When AgCu5Sn2 [Pmm2] is calculated with SevenNet-0 (machine-learned potential), the B_0 is 104 GPa.